{"compound": "non-crystalline Y₂Si₂O₇", "system": "reaction Si-O + NH3 → Si-NH2 + H-O of one molecule with one Si-O bond, product state of a bond of 1.64 Å taken as typical, attacked Si having 4 O neighbours, leaving O having 2 Si and 1 Y neighbours at 101° and 121° from the bond", "method": "r2SCAN+rVV10", "remark": "a learned potential made the glass; other bonds change too", "QTAIM charge of the attacked Si center [e]": 3.21, "Bader charge on the leaving O atom [e]": -1.53, "net atomic charge of the molecule's N from Bader analysis [e]": -1.65, "AIM charge on the hydrogen atom being transferred [e]": 0.66}
{"compound": "hydrogenated amorphous silicon carbide (a-SiC:H, 42 at.% H, Si₄₀C₄₄H₆₀ cell)", "system": "reaction Si-Si + CH3OH → Si-OCH3 + H-Si of one molecule with one Si-Si bond, at one 2.47 Å bond picked as typical, with the attacked Si bonded to 3 C and 1 Si, and the leaving Si to 3 C and 1 Si at angles of 94°, 119° and 126° to the bond, before the molecule comes", "method": "r2SCAN+rVV10", "remark": "the glass is a bond-switching model", "QTAIM charge of the attacked Si center [e]": 1.96, "Bader charge on the leaving Si atom [e]": 2.02}
{"compound": "amorphous Si₃₆O₇₅H₆ cell representing SiO₂ with one OH per six silicon atoms", "system": "reaction Si-O + CH3OH → Si-OCH3 + H-O of one molecule with one Si-O bond, initial state with the molecule next to one 1.63 Å bond chosen for a low-lying TS, where the attacked Si has 4 O neighbors and the leaving O has 2 Si, at 136° to that bond", "method": "r2SCAN+rVV10", "remark": "the glass is a bond-switching model; other bonds change too", "QTAIM charge of the attacked Si center [e]": 3.26, "Bader charge on the leaving O atom [e]": -1.62, "net atomic charge of the molecule's O from Bader analysis [e]": -1.21, "AIM charge on the hydrogen atom being transferred [e]": 0.64}
{"compound": "densified a-SiO₂", "system": "reaction Si-O + H2 → Si-H + H-O of one molecule with one Si-O bond, one 1.65 Å bond in a 123° Si–O–Si bridge, selected for low TS energy, attacked Si center bearing 4 O, leaving O shared by 2 Si, evaluated prior to the molecule's arrival", "method": "r2SCAN+rVV10", "remark": "the glass is a bond-switching model", "QTAIM charge of the attacked Si center [e]": 3.26, "Bader charge on the leaving O atom [e]": -1.62}
{"compound": "a-SiOCN (11 at.% H, Si₄₀O₄₀N₁₈C₁₀H₁₄ supercell)", "system": "reaction Si-O + H2S → Si-SH + H-O of one molecule with one Si-O bond, at one 1.61 Å bond picked as typical, with the attacked Si bonded to 2 O, 1 N and 1 C, and the leaving O to 2 Si at an angle of 152° to the bond, in the product", "method": "r2SCAN+rVV10", "remark": "the glass is a bond-switching model; the attacked bond doesn't fully break", "QTAIM charge of the attacked Si center [e]": 2.97, "Bader charge on the leaving O atom [e]": -1.56, "net atomic charge of the molecule's S from Bader analysis [e]": -0.62, "AIM charge on the hydrogen atom being transferred [e]": 0.69}
{"compound": "organosilica glass (SiCOH) with equimolar CH3 and Si (model composition Si₂₂C₂₂O₃₃H₆₆)", "system": "reaction Si-O + H2S → Si-SH + H-O of one molecule with one Si-O bond, reactant complex at a single typical site: bond length 1.63 Å, Si under attack with 3 O and 1 C neighbors, departing O with 2 Si neighbors and a bond angle of 133°", "method": "r2SCAN+rVV10", "remark": "the glass is a bond-switching model", "QTAIM charge of the attacked Si center [e]": 3.15, "Bader charge on the leaving O atom [e]": -1.64, "net atomic charge of the molecule's S from Bader analysis [e]": 0.04, "AIM charge on the hydrogen atom being transferred [e]": -0.03}
{"compound": "a-SiBCN (8 at.% H, Si₂₈B₂₄N₅₄C₈H₁₀ supercell)", "system": "reaction Si-N + CH3OH → Si-OCH3 + H-N of one molecule with one Si-N bond, at one 1.77 Å bond picked for a low transition state, with the attacked Si bonded to 3 N and 1 C, and the leaving N to 1 H, 1 B and 1 Si at angles of 108° and 146° to the bond, at the transition state", "method": "r2SCAN+rVV10", "remark": "the glass is a bond-switching model; other bonds change too", "QTAIM charge of the attacked Si center [e]": 2.95, "Bader charge on the leaving N atom [e]": -1.92, "net atomic charge of the molecule's O from Bader analysis [e]": -1.32, "AIM charge on the hydrogen atom being transferred [e]": 0.67}
{"compound": "non-crystalline Si₄O₅N₂", "system": "reaction Si-N + H2 → Si-H + H-N of one molecule with one Si-N bond, at one 1.73 Å bond picked as typical, with the attacked Si bonded to 2 O and 2 N, and the leaving N to 3 Si at angles of 131° and 131° to the bond, before the molecule comes", "method": "r2SCAN+rVV10", "remark": "a learned potential made the glass", "QTAIM charge of the attacked Si center [e]": 3.19, "Bader charge on the leaving N atom [e]": -2.29}
{"compound": "non-crystalline TiSi₂O₆", "system": "reaction Si-O + NH3 → Si-NH2 + H-O of one molecule with one Si-O bond, at one 1.66 Å bond picked for a low transition state, with the attacked Si bonded to 4 O, and the leaving O to 1 Si and 1 Ti at an angle of 142° to the bond, before the molecule comes", "method": "r2SCAN+rVV10", "remark": "a learned potential made the glass", "QTAIM charge of the attacked Si center [e]": 3.25, "Bader charge on the leaving O atom [e]": -1.36}
{"compound": "Si₄₄O₆₆ model of amorphous SiOₓ with x = 1.5", "system": "reaction Si-Si + H2 → Si-H + H-Si of one molecule with one Si-Si bond, at one 2.36 Å bond picked for a low transition state, with the attacked Si bonded to 2 O and 2 Si, and the leaving Si to 2 O and 2 Si at angles of 97°, 115° and 117° to the bond, in the product", "method": "r2SCAN+rVV10", "remark": "the glass is a bond-switching model", "QTAIM charge of the attacked Si center [e]": 2.12, "Bader charge on the leaving Si atom [e]": 2.13, "net Bader charge on the reacting molecule's attacking H [e]": -0.69, "AIM charge on the hydrogen atom being transferred [e]": -0.68}
{"compound": "fluorinated silicate glass (SiOF) containing 7 at.% F (Si₃₆F₈O₆₈ cell)", "system": "reaction Si-O + H2S → Si-SH + H-O of one molecule with one Si-O bond, in the cleavage product of an individual 1.63 Å Si–O bond chosen for a low-lying transition state, target Si bearing 4 O, departing O shared by 2 Si, bridging angle 132°", "method": "r2SCAN+rVV10", "remark": "the glass is a bond-switching model", "QTAIM charge of the attacked Si center [e]": 3.13, "Bader charge on the leaving O atom [e]": -1.48, "net atomic charge of the molecule's S from Bader analysis [e]": -0.62, "AIM charge on the hydrogen atom being transferred [e]": 0.68}
{"compound": "PSG with a 1:8 P:Si atomic ratio (modeled as Si₃₂P₄O₇₄)", "system": "reaction Si-O + CH3OH → Si-OCH3 + H-O of one molecule with one Si-O bond, at one 1.63 Å bond picked for a low transition state, with the attacked Si bonded to 4 O, and the leaving O to 1 P and 1 Si at an angle of 155° to the bond, before the molecule comes", "method": "r2SCAN+rVV10", "remark": "the glass is a bond-switching model", "QTAIM charge of the attacked Si center [e]": 3.27, "Bader charge on the leaving O atom [e]": -1.60}
{"compound": "non-crystalline La₂Si₂O₇", "system": "reaction Si-O + CH3OH → Si-OCH3 + H-O of one molecule with one Si-O bond, at one 1.63 Å bond picked for a low transition state and for a low product, with the attacked Si bonded to 4 O, and the leaving O to 1 Si and 2 La at angles of 100° and 130° to the bond, at the transition state", "method": "r2SCAN+rVV10", "remark": "a learned potential made the glass; other bonds change too; the highest of 2 saddles", "QTAIM charge of the attacked Si center [e]": 3.21, "Bader charge on the leaving O atom [e]": -1.50, "net atomic charge of the molecule's O from Bader analysis [e]": -1.26, "AIM charge on the hydrogen atom being transferred [e]": 0.64}
{"compound": "non-crystalline Zn₂SiO₄", "system": "reaction Si-O + CH3OH → Si-OCH3 + H-O of one molecule with one Si-O bond, product state of a bond of 1.66 Å taken as typical, attacked Si having 4 O neighbours, leaving O having 2 Si and 1 Zn neighbours at 120° and 121° from the bond", "method": "r2SCAN+rVV10", "remark": "a learned potential made the glass; other bonds change too", "QTAIM charge of the attacked Si center [e]": 3.24, "Bader charge on the leaving O atom [e]": -1.46, "net atomic charge of the molecule's O from Bader analysis [e]": -1.40, "AIM charge on the hydrogen atom being transferred [e]": 0.66}